{"compound": "LiSrP", "space_group": "P4/nmm", "method": "r2SCAN+rVV10", "ΔE_f [eV atom⁻¹]": -1.16}
{"compound": "Pb5Al3F19", "space_group": "I4cm", "method": "r²SCAN", "ΔE_f [eV atom⁻¹]": -3.16}
{"compound": "K2CuP", "space_group": "Cmcm", "method": "r2SCAN+rVV10", "ΔE_f [eV atom⁻¹]": -0.43}
{"compound": "KSnBr3", "space_group": "R-3", "method": "r2SCAN+rVV10", "ΔE_f [eV atom⁻¹]": -1.27}
{"compound": "NbSeCl", "space_group": "P63mc", "method": "optB86b-vdW", "ΔE_f [eV atom⁻¹]": -1.21}
{"compound": "CdGeO3 ilmenite", "space_group": "R-3", "method": "HSE", "ΔE_f [eV atom⁻¹]": -1.48}
{"compound": "CaRh2Ge2", "space_group": "I4/mmm", "method": "r²SCAN", "ΔE_f [eV atom⁻¹]": -0.87}
{"compound": "InSCl", "space_group": "Pmmn", "method": "r²SCAN", "ΔE_f [eV atom⁻¹]": -1.03}
{"compound": "YTiSbO6", "space_group": "P312", "method": "HSE", "ΔE_f [eV atom⁻¹]": -2.70}
{"compound": "YGaS2", "space_group": "R3m", "method": "r²SCAN", "ΔE_f [eV atom⁻¹]": -1.50}
{"compound": "LuPd2Ge2", "space_group": "I4/mmm", "method": "GGA-PBEsol", "ΔE_f [eV atom⁻¹]": -0.76}
{"compound": "tetragonal LiBO2", "experiment": "LiBO2 (P21/c): formation enthalpy -1032.2 kJ/mol (298.15 K)", "method": "r²SCAN", "ΔE_f [eV atom⁻¹]": -2.56}
{"compound": "Ba3Ge3I2", "space_group": "C2/m", "method": "r2SCAN+rVV10", "ΔE_f [eV atom⁻¹]": -1.15}
{"compound": "Li5N2H", "space_group": "Imm2", "method": "r²SCAN", "ΔE_f [eV atom⁻¹]": -0.39}
{"compound": "RbAl(SO3)(OH)2", "space_group": "Ama2", "method": "r²SCAN", "ΔE_f [eV atom⁻¹]": -1.90}
{"compound": "AuAlCl4", "space_group": "P-42c", "method": "HSE06+D3", "ΔE_f [eV atom⁻¹]": -1.12}
{"compound": "CsSc(SO4)2", "space_group": "P-3m1", "experiment": "CsSc(SO4)2 (phase not stated): formation enthalpy -2592 kJ/mol", "method": "r2SCAN+rVV10", "ΔE_f [eV atom⁻¹]": -2.25}
{"compound": "K2CoH5", "space_group": "P4/mmm", "method": "r²SCAN", "ΔE_f [eV atom⁻¹]": -0.22}
{"compound": "Na2SrCdBi2", "space_group": "Pmc21", "method": "r²SCAN", "ΔE_f [eV atom⁻¹]": -0.67}
{"compound": "Ti4Ru5Sb2", "space_group": "P3m1", "method": "r²SCAN", "ΔE_f [eV atom⁻¹]": -0.72}
{"compound": "Zr2HS3Br3", "space_group": "Cm", "method": "r2SCAN+rVV10", "ΔE_f [eV atom⁻¹]": -1.39}
{"compound": "Sc2HfSe4", "space_group": "Cmmm", "method": "r²SCAN", "ΔE_f [eV atom⁻¹]": -1.77}
{"compound": "RaPd2Hg2", "space_group": "I4/mmm", "method": "r²SCAN", "ΔE_f [eV atom⁻¹]": -0.44}
{"compound": "Mn5C2", "space_group": "C2/c", "system": "no spin", "method": "r²SCAN", "ΔE_f [eV atom⁻¹]": 0.25}